HSE gives Zn2Al3InSi2N8 in #5 a mass density of 4.718 g/cc, a mean nearest-neighbour distance of 1.830 Å, a lattice parameter a of 6.355 Å, a b-axis lattice constant of 8.611 Å, a unit-cell edge length c of 6.364 Å and an angle β between the conventional lattice vectors a and c of 90.03 deg.
HSE predicts that a (110)-cut slab of intermetallic MgZrAg (~12 Å thick, indexed on the ordered crystal's axes, outermost Ag replaced by Cu) has an average DOS within approximately ±0.2 eV of the Fermi level of 0.430 states/eV per atom, a degree of spin polarisation around E_F of -17.44 % and a largest single-site spin moment (m_max) of 0.479 μB.
GGA-PBEsol gives a (100) slab of rhodium silver fluoride RhAg2F8 in #12 (9.6 Å thick) a net magnetization of 0.15 μB/atom.
r²SCAN gives a (110) slab of zirconium lead oxide ZrPbO4 in #109 (7.4 Å thick) a calculated smallest direct gap of 1.565 eV.
HSE gives the neutral Ta_Nb defect in hafnium tantalum niobium carbide Hf2TaNbC4 in #166 (32-atom simulation cell) an average DOS within approximately ±0.4 eV of the Fermi level of 0.241 states/eV per atom.
GGA-PBEsol predicts that Mg5Zn7Ge6O24 in #1 (remark: doubtful) has a m_h* (harmonic average over directions) of 4.435 m0.
HSE predicts that a (110) slab of hafnium titanium selenide HfTiSe4 in #74 (7.7 Å thick) has a calculated energy band gap of 0.83 eV.
r²SCAN gives a (100) film of MnCoSn4 (about 10 Å thick, with Al for the outermost Sn) (remark: doubtful) an E_vac − E_F of 4.12 eV.
r²SCAN predicts that intermetallic Sc3Pt2Ag3(10-10) surface in #189 (18.8 Å thick) has a mean nearest-neighbour distance of 2.737 Å, a geometric slab thickness excluding atomic radii of 17.18 Å and a minimum interatomic distance of 2.629 Å.
PET-OMat-S (machine-learned potential) predicts that intermetallic HfZr3Ni6 in #8 has a polycrystalline transverse sound velocity of 2.167 km s⁻¹ and a Debye temperature Θ_D from the average sound velocity of 293.3 K.
HSE gives a (11-20) slab of aluminum tungsten oxide Al2WO6 in #162 (7.2 Å thick) (remark: doubtful: the cell's symmetry or starting geometry may have kept it from a lower structure) a conduction band minimum below the vacuum level of 4.71 eV.
r2SCAN+SOC predicts that the Sr_Ba defect in barium iridium platinum germanide Ba2IrPt3Ge4 in #115 (site fraction 1/8) (remark: doubtful: it includes the strain energy of another functional's geometry) has a ΔE_sub of -0.26 eV.
MS0 predicts that a (001) slab of barium tin sulfide BaSnS3 in #62 (14.5 Å thick) has a valence band maximum below the vacuum level of 5.00 eV.
PBEsol+SOC predicts that As substituting for S in RbKS in Pnma (1 in 8) (remark: doubtful: the moment doesn't fit the electron count, so bands are partly filled on this k-mesh) has a net spin magnetization integrated over the cell of 0.842 μB, a largest single-site spin moment (m_max) of 0.263 μB and a magnitude of the largest atomic orbital magnetic moment of 0.079 μB.
SevenNet-l3i5 (machine-learned potential) gives V4AlC2P in #187 an atomic volume of 11.5 Å3/atom.
HSE gives the (100) surface of Mg2Cd3S5 in I-4m2 (8.2 Å film) a calculated smallest direct gap of 3.186 eV.
r²SCAN predicts that intermetallic Pd7AuIn4 in #8 (two solute atoms near each other) has an average DOS within approximately ±0.4 eV of the Fermi level of 0.332 states/eV per atom and an energy change ΔE on forming the pair from isolated defects of 0.121 eV.
SevenNet-l3i5 (machine-learned potential) predicts that the neutral V_Zr defect (site 1 of 2) in intermetallic Zr4TiZn in #65 (36-atom supercell, referenced to the pure elements) has a formation enthalpy of 1.68 eV.
r2SCAN+rVV10 gives intermetallic Ni4Al(001) surface in #87 (7.1 Å thick) a surface energy γ of 2.80 J/m^2.
GGA-PBEsol gives the neutral V_Mg defect (site 2 of 3) in magnesium zinc oxide Mg5ZnO6 in #164 (48-atom supercell, referenced to the pure elements) a formation enthalpy of 8.46 eV.
HSE gives the neutral V_Pd defect (next to 2 Al and 10 Pd) in intermetallic Pd7Al in #225 (32-atom simulation cell) an average DOS within approximately ±0.4 eV of the Fermi level of 0.723 states/eV per atom.
r2SCAN+D3(BJ) predicts that a sheet of AgGaP2Se6 in P-31c (1 layer) has a conduction band minimum below the vacuum level of 4.31 eV.
r²SCAN gives intermetallic Fe5AgPt3Ni in #25 an average DOS within approximately ±0.4 eV of the Fermi level of 0.582 states/eV per atom, a degree of spin polarisation around E_F of -53.70 % and a largest single-site spin moment (m_max) of 3.133 μB.
GGA-PBEsol gives W substituting for Hf in HfO2 in P42/nmc (6.25% W) a calculated energy separation between the highest filled and lowest empty states of 1.125 eV.
GGA-PBEsol predicts that Ba2ZnNAs in #11 has an atomic volume of 25.2 Å3/atom.
MS0 predicts that the neutral Ag_Al defect (site 2 of 3) in intermetallic YAg7Al5 in #5 (26-atom supercell, referenced to the pure elements) (remark: doubtful: it includes the strain energy of another functional's geometry) has a formation enthalpy of 0.30 eV.
GGA-PBEsol predicts that intermetallic LaAuCu2 in #63 has a formation energy of -0.37 eV/atom.
r²SCAN gives a (100) slab of hafnium ruthenium nickel silicide HfRuNiSi2 in #119 (5.7 Å thick) an E_vac − E_F of 4.56 eV.
GGA-PBEsol gives the neutral V_Pd defect (site 4 of 5) in palladium indium antimonide Pd14InSb in #123 (32-atom supercell, referenced to the pure elements) a formation enthalpy of 1.72 eV.
HSE12 predicts that titanium(III) nitride in #189 has a calculated energy band gap of 0.00 eV. As measured, TiN (phase not stated) has a band gap of 0 eV (metallic, no gap).
HSEsol predicts that the rubidium lithium chloride RbLiCl2 in #63 has a calculated energy band gap of 6.37 eV.
GGA-PBEsol gives intermetallic ZrIr2(001) surface in #141 (12.3 Å thick) an E_vac − E_F of 4.65 eV.